Formula, System, Functional, Remark, ΔE_rxn (species adsorbed separately) [eV]
elementary step cyclo[C(CC)CCH(O)CCHCH]* → cyclo[CCCH(O)CCHCH]* + C2* over Mo(111), -, rev-vdW-DF2, not checked against measurements, 0.07
reaction Ru(EtCp)(dmpd)* → Ru(cyclo[C(CHCH3)CHCHCHCH])(dmpd)* + H* on Ru(10-11), "dmpd: 2,4-dimethylpentadienyl", optB88-vdW//rev-vdW-DF2, "this method puts whole depositions too far uphill; close to its periodic image, so may depend on the cell's size", -2.86